Compound, Space group, Method, Remark, Ballistic conductance per area (across the (001) plane) [×10¹⁵ S/m²], Ballistic conductance per area (across the (100) plane) [×10¹⁵ S/m²], Ballistic conductance per area (across the (010) plane) [×10¹⁵ S/m²], Ballistic conductance per area (across the (110) plane) [×10¹⁵ S/m²], Ballistic conductance per area (across the (101) plane) [×10¹⁵ S/m²], Ballistic conductance per area (across the (011) plane) [×10¹⁵ S/m²]
Ca2Pt2Cd, Immm, hybrid DFT (HSE06), not checked against measurements, 0.376, 0.571, 0.523, 0.569, 0.569, 0.494